Calculations on SrB2O4 (Pbcn) with HSE06 yield a calculated least direct gap of 6.93 eV.
With HSE06, we obtain for LiPF6 (R-3, rhombohedral) a calculated least direct gap of 10.97 eV.
Calculations on SrYScTe4 (Pnma, orthorhombic) with HSE06 yield a calculated least direct gap of 1.29 eV and a calculated band gap with spin-orbit coupling of 1.08 eV.
Calculations on B2S2O9 (C2, monoclinic) with HSE06 yield a calculated least direct gap of 9.37 eV.
Calculations on Bi6TiO8(PO4)2 (C2) with HSE06 yield a calculated least direct gap of 4.07 eV.
With r2SCAN+U, we obtain for honeycomb layered Na3Co2SbO6 a calculated least direct gap of 2.48 eV.
With HSE06+D3, we obtain for NaSnI3 (Cmc21, orthorhombic) a calculated least direct gap of 2.71 eV, a density of 4.72 g/cm³ and an energy above competing phases of 34 meV/atom.
Calculations on ScV2O6 (Cm, monoclinic) with r2SCANh yield a calculated least direct gap of 1.40 eV, a density of 3.38 g/cm³ and an energy above competing phases of 54 meV/atom.